First-principles data

compound, symmetry, case, theory, remark, magnetic moment [μB/atom]
HfTa2CrC3, R3m, -, MS0, -, 0.28
LiNiNO4, Pnma, -, DFT-r2SCAN, -, 0.29
PuRhGa, P-62m, -, mBEEF, not the ground state, 1.76
LiSr2RuO6, I4/m, -, DFT-HSE06, -, 0.10
EuHf3Mn4Ge4, Pm, -, PBE+U, -, 0.00
Fe4CoGa5, P4/mmm, -, rSCAN, -, 0.83
CoCuO4, Cmmm, constrained to the IrCuO4 lattice, DFT-HSE06, -, 0.67
BaV3O8, C2/m, "+2% equibiaxial strain in (001), other strain components zero", DFT-HSE06, -, 0.08
Mn3Pt7, C2/m, uniaxial strain ε = -3% along [010], N12, -, 1.26
MnRu3Al2, P4/mmm, -, PBEsol+SOC, not the ground state, 0.36
NiAlCl6, C2/m, +4.5% isotropic strain within the (100) plane, HSEsol, -, 0.12
HfTiVSe6, Cm, uniaxial strain ε = +3% along [010], BEEF-vdW, -, 0.13
FeAg3F7, Cmmm, applied [100]–[001] shear of +3.6%, DFT-PBEsol, -, 0.36
IrCo4, C2/m, -, DFT-PBEsol, -, 1.20
Pu2Co, P-62m, -, rVV10, -, 3.46
TiVSn2S8, P-3m1, -, PBEsol+SOC, -, 0.08